Simulation summary

We ran HSE06 on the Ti2ZrHf6(10-10) surface (No. 191) (16.8 Å film) and found that its average DOS within approximately ±0.2 eV of the Fermi level is 0.724 states/eV per atom. We ran PBEsol on a (001)-oriented film of Al2GaCa (about 11 Å thick (on the ordered crystal's own axes), with In for the outermost Al) (remark: doubtful) and found that its average DOS within approximately ±0.2 eV of the Fermi level is 0.455 states/eV per atom. We ran r2SCAN on AgCa5 (No. 12) and found that its average DOS within approximately ±0.2 eV of the Fermi level is 0.982 states/eV per atom. We ran PBEsol on the AlGaAu2Ca(100) surface (No. 119) (8.3 Å film) and found that its average DOS within approximately ±0.2 eV of the Fermi level is 0.578 states/eV per atom. We ran r2SCAN on Sn2Au2Sr3 (No. 12) and found that its average DOS within approximately ±0.2 eV of the Fermi level is 0.417 states/eV per atom. We ran LDA on the platinum silicide(101) surface (No. 140) (8.0 Å film) and found that its average DOS within approximately ±0.2 eV of the Fermi level is 0.479 states/eV per atom. When a (101)-oriented film of Ru2LaSb2 (about 8 Å thick (on the ordered crystal's own axes), with As for the outermost Sb) is calculated with PBEsol, the average DOS within approximately ±0.2 eV of the Fermi level is 0.900 states/eV per atom, the spin polarisation of the electronic states near the Fermi level is -6.71 % and the maximum local spin moment is 0.299 Bohr magnetons. We ran r2SCAN on Co2AgAl4 (R3m) and found that its average DOS within approximately ±0.2 eV of the Fermi level is 0.413 states/eV per atom, its spin polarisation of the electronic states near the Fermi level is -21.79 % and its maximum local spin moment is 1.558 Bohr magnetons. When the Nb2CN(110) surface (No. 36) (8.2 Å film) is calculated with HSE12s, the average DOS within approximately ±0.2 eV of the Fermi level is 0.320 states/eV per atom. We ran HSE06 on the GaAu2Te3(010) surface (No. 9) (19.7 Å film) and found that its average DOS within approximately ±0.2 eV of the Fermi level is 0.383 states/eV per atom. When the Ni3Sc2Y(110) surface (No. 123) (9.0 Å film) is calculated with optPBE-vdW, the average DOS within approximately ±0.2 eV of the Fermi level is 0.704 states/eV per atom. When the PdLaMgSi2(100) surface (No. 119) (12.5 Å film) is calculated with HSE06 (remark: doubtful), the average DOS within approximately ±0.2 eV of the Fermi level is 0.265 states/eV per atom. We ran PBEsol on the BiMg5(10-10) surface (No. 189) (19.2 Å film) and found that its average DOS within approximately ±0.2 eV of the Fermi level is 0.521 states/eV per atom. We ran r2SCAN on the AgPt2(0001) surface (No. 164) (14.0 Å film) and found that its average DOS within approximately ±0.2 eV of the Fermi level is 0.823 states/eV per atom. When the NiPt2Fe3(100) surface (No. 12) (12.8 Å film) is calculated with HSE12s, the average DOS within approximately ±0.2 eV of the Fermi level is 0.320 states/eV per atom, the spin polarisation of the electronic states near the Fermi level is -27.26 % and the maximum local spin moment is 3.600 Bohr magnetons. When the (11-20) surface of Ag3Cu2Al3 (P3m1) (4.3 Å film) is calculated with LDA (remark: doubtful), the average DOS within approximately ±0.2 eV of the Fermi level is 0.395 states/eV per atom. When the Zn5Co2La(010) surface (No. 71) (3.6 Å film) is calculated with BEEF-vdW (remark: doubtful), the average DOS within approximately ±0.2 eV of the Fermi level is 0.700 states/eV per atom. When the (0001) surface of Pd3AuSb8 (R-3) (3.8 Å film) is calculated with r2SCAN, the average DOS within approximately ±0.2 eV of the Fermi level is 0.378 states/eV per atom. When a (100)-oriented film of NiCaCN (about 9 Å thick (on the ordered crystal's own axes), with Pb for the outermost Ca) is calculated with LDA (remark: doubtful), the average DOS within approximately ±0.2 eV of the Fermi level is 0.302 states/eV per atom. We ran r²SCAN+D4+SOC on a 2D slab of BiCu (No. 51) (1 layer) and found that its average DOS within approximately ±0.2 eV of the Fermi level is 0.217 states/eV per atom. When the TaScN2(11-20) surface (No. 194) (6.1 Å film) is calculated with PBEsol, the average DOS within approximately ±0.2 eV of the Fermi level is 0.316 states/eV per atom. When the InPt2Ca(10-10) surface (No. 194) (3.9 Å film) is calculated with r²SCAN+SOC (remark: doubtful), the average DOS within approximately ±0.2 eV of the Fermi level is 0.645 states/eV per atom. We ran PBEsol on the Co4Fe(110) surface (No. 87) (13.2 Å film) and found that its average DOS within approximately ±0.2 eV of the Fermi level is 1.151 states/eV per atom, its spin polarisation of the electronic states near the Fermi level is -73.29 % and its maximum local spin moment is 2.663 Bohr magnetons. We ran r²SCAN+SOC on Ca3Au4Ge2 (C2/m) and found that its average DOS within approximately ±0.2 eV of the Fermi level is 0.411 states/eV per atom. We ran PBEsol on the ZnAgSr2(010) surface (No. 38) (4.5 Å film) and found that its average DOS within approximately ±0.2 eV of the Fermi level is 0.713 states/eV per atom. When the (10-11) surface of V4Pt (R-3m) (10.5 Å film) is calculated with PBEsol, the average DOS within approximately ±0.2 eV of the Fermi level is 1.085 states/eV per atom. When the MoV(100) surface (No. 129) (12.2 Å film) is calculated with PBEsol (remark: doubtful: the cells may differ in a second way, such as a distortion that only some of them made, so their differences needn't come from the stated change), the average DOS within approximately ±0.2 eV of the Fermi level is 0.946 states/eV per atom. We ran PBEsol+SOC on AuNiPd2 (No. 123) and found that its average DOS within approximately ±0.2 eV of the Fermi level is 1.125 states/eV per atom, its maximum local spin moment is 0.848 Bohr magnetons and its maximum absolute m_orb over all atomic sites is 0.092 Bohr magnetons. When a (110) film of PdNiCu4 (about 9 Å thick, with Au for the outermost Cu) is calculated with PBEsol, the average DOS within approximately ±0.2 eV of the Fermi level is 0.520 states/eV per atom. When the Mo2WNb(100) surface (No. 71) (11.1 Å film) is calculated with r2SCAN, the average DOS within approximately ±0.2 eV of the Fermi level is 0.812 states/eV per atom. We ran HSE06 on the (110) surface of RuIrO4 (I41md) (6.7 Å film) and found that its average DOS within approximately ±0.2 eV of the Fermi level is 0.392 states/eV per atom. We ran PBEsol on a (110) film of Mg3Ir2Ag (about 11 Å thick (on the ordered crystal's own axes)) and found that its average DOS within approximately ±0.2 eV of the Fermi level is 0.475 states/eV per atom.